PtS2 (platinum sulfide) in P-3m1, no. 164 by r2SCAN → CBM effective mass 0.32 mₑ
Sr3V2O8 in R-3m by HSE06 → calculated energy gap 5.29 eV [lab value: optical gap 3.85 eV (rhombohedral, fundamental absorption boundary, optical absorption)]
In2O2(CO3) in Pnma, no. 62 by a calculation of effective masses (r²SCAN on HSE06's structure, without spin-orbit coupling) → ⟨mh*⟩ 3.46 mₑ, DOS effective mass of electrons mde 0.37 mₑ, electron effective mass in the lightest direction 0.35 mₑ, m*e along the heaviest axis 0.42 mₑ, energy separation to the next conduction band at the CBM 1.03 eV, valence-band DOS effective mass 5.59 mₑ
monoclinic InGaO3 in C2/m by r2SCAN → CBM effective mass 0.25 mₑ